Computed values

CoRh5La8 (space group I-4), Pd substituting for Rh (site 1 of 2), 1-in-10 replacement | PET-OMat-S (machine-learned potential) | substitution energy: -0.15 eV
Mn2La3Sb3O14 (space group R-3m), Cu substituting for Mn (8-fold site), 1-in-4 replacement | r2SCAN | substitution energy: 2.86 eV
PtSnS3Te (space group P3m1), Br substituting for S (site 2 of 3), 1-in-12 replacement | r2SCAN+rVV10 | substitution energy: 0.75 eV
NiPt3Ti4Ge4 (space group R3m), Co substituting for Ni, 1-in-4 replacement | r2SCAN | substitution energy: 0.58 eV
SnSSe (space group P6_3mc), Cl substituting for S, 1-in-8 replacement | r2SCAN+D3(BJ) | substitution energy: -0.29 eV
Zr5Pb3Sb (space group P63/mcm), Al substituting for Pb, 1 in 12 | LDA (remark: doubtful: it includes the strain energy of another functional's geometry) | substitution energy: 0.22 eV
ordered NbWS2.5Se1.5 (space group Pm), Te substituting for Se (site 1 of 3), 1-in-6 replacement | PET-OMAD-S (machine-learned potential) (remark: doubtful: it includes the strain energy of another functional's geometry) | substitution energy: 0.76 eV
GaAuHf4N2 (space group P-6m2), Al substituting for Ga, 1-in-4 replacement | SevenNet-0 (machine-learned potential) | substitution energy: 0.10 eV
Ga3Y7N2 (space group P2/m), Hg substituting for Ga (12-fold site), 1-in-6 replacement | r2SCAN+SOC | substitution energy: -0.04 eV
Nb3WMn8 (space group P3m1), Cu substituting for Mn (site 2 of 4), 1 in 24 | r2SCAN (remark: doubtful: the cells may differ in a second way, such as a distortion that only some of them made, so their differences needn't come from the stated change) | substitution energy: 0.09 eV
TlBC4N4 (thallium tetracyanoborate) (space group C2/c), Si substituting for C, 1-in-16 replacement | r2SCAN | substitution energy: 1.92 eV
KTaO3 (potassium metatantalate) (space group Pm-3m), Li substituting for Ta, 1-in-8 replacement | PBEsol | substitution energy: 12.52 eV
GaIrCa2O6 (space group C2/m), Ge substituting for Ga, 1-in-4 replacement | HSE06 | substitution energy: 0.17 eV
Au3In4 (space group I-43d), Cu substituting for Au, 1 in 12 | HSE06 (remark: doubtful: it includes the strain energy of another functional's geometry) | substitution energy: 0.65 eV
PtRhSr2N (space group P4/mmm), As substituting for N, 1-in-6 replacement | MACE-MPA-0 (machine-learned potential) | substitution energy: 1.15 eV
Ga3Co13 (space group Amm2), Si substituting for Ga (next to 11 Co and 1 Ga), 1-in-6 replacement | r2SCAN (remark: doubtful: it includes the strain energy of another functional's geometry) | substitution energy: -0.39 eV